Calculated properties

Crystal  Symmetry  Case  Theory  Remark  Result
ZnWO4  P21/c  (010) surface, 9.3 Å film  HISS  -  calculated E_g^dir 5.359 eV
antifluorite Li2S  Fm-3m  -  HSE06  -  calculated energy gap 4.32 eV
Co1 Fe14 Pt1  Pm-3m  neutral missing iron atom (site 2 of 3), 32-atom cell  PBEsol  -  electronic density of states near the Fermi level (within about 0.4 eV) 0.935 states/eV per atom; spin polarization around the Fermi energy 4.30 %; total magnetization of the cell 69.87 Bohr magnetons; highest spin magnetic moment among all atomic sites 2.588 Bohr magnetons
HgZn3STe3  Amm2  neutral Te vacancy (next to 4 Zn), 32-atom cell, from the pure elements  PBEsol  -  E_form 2.96 eV
(010)-oriented Ag1 Al3 Ti2 surface  Cmmm  12.4 Å film  PBEsol  -  work function φ 4.19 eV
Ag1 Mg1 Rb1 Te2  I-4m2  -  SOGGA  -  min. optical phonon freq. at Γ (imag. as negative) 49.86 1/cm; ε_∞ (isotropic average) 6.553; n_∞ (orientational average) 2.560
(100)-oriented Al2 Cu1 La1 Ni1 surface  P4/nmm  4.2 Å film  SevenNet-0 (machine-learned potential)  -  γ_surf 1.13 J/m²
Ag1 Au2 Nb1  P4/mmm  -  PET-OMat-S (machine-learned potential)  without LO-TO splitting  ω_max(Γ) 194 1/cm
Cs2Ca2H2ClF3  Fmmm  -  PBEsol  -  v_t (polycrystal) 2.527 km s⁻¹; Debye temperature Θ_D from the average sound velocity 304.5 K
PbVAsO6  P312  (11-20) surface, 5.0 Å film  HSE06  -  calculated energy gap 4.03 eV
ZrSe2I2  -  Te substituting for Se (site 1 of 2) in a sheet, 1 in 12  SCAN+rVV10  doubtful  ionization potential 6.04 eV
Mg14 Mn1 Y1  P-6m2  -  r2SCAN  -  electronic density of states near the Fermi level (within about 0.4 eV) 0.487 states/eV per atom; spin polarization around the Fermi energy -8.49 %; highest spin magnetic moment among all atomic sites 4.189 Bohr magnetons
(0001)-oriented Ta2 W5 surface  R-3m  19.3 Å film  HSE06  doubtful: it includes the strain energy of another functional's geometry  γ_surf 3.85 J/m²
(010)-oriented Ni5 Pt6 Si1 surface  Cmmm  17.3 Å film  r2SCAN  -  work function φ 5.17 eV
alpha-GaTe  -  tin incorporated on the tellurium sublattice (site 3 of 3), 1 in 18  r²SCAN+D3(BJ)  doubtful  substitution energy E_sub 2.39 eV
Hf1 N7 Nb1 Zr5  R3m  neutral hafnium-on-zirconium antisite defect (site 4 of 5), 42-atom cell  TM  -  electronic density of states near the Fermi level (within about 0.4 eV) 0.339 states/eV per atom